Computed values

Crystal  Case  Functional  Remark  Result
SiOCH model surface of methylated a-SiO2 (2.8 Si-CH3/nm², 1.4 OH/nm²)  reaction O-H* + RuCpEt(CO)2 → O-RuEt(CO)2* + CpH (RuCpEt(CO)2 = dicarbonyl(cyclopentadienyl)(ethyl)ruthenium) at a full inhibitor layer of acetic acid (bound by AcOH + OH* → C2H3O2* + H2O; 0.7 per nm²), 1.45 nm² supercell  r2SCAN+rVV10  one patch of a glass that a learned potential made; the slab may have a lower form  Bader charge of the reacting O atom at the transition state -1.44 e; Bader charge of the reacting H atom at the transition state 0.40 e; Bader charge of the reacting Ru atom at the transition state 0.98 e; Bader charge of the reacting C atom at the transition state -0.17 e
amorphous Al2O3 with 7.2 OH per nm²  reaction C2H5O* + H2 → C2H6O + H* at a full inhibitor layer of iodoethane (bound by EtI + H* → C2H5* + HI; 4.5 per nm²), 1.11 nm² cell  r2SCAN+rVV10  one patch of a glass that a learned potential made; the slab has a lower form  Bader charge of the reacting O atom at the transition state -1.29 e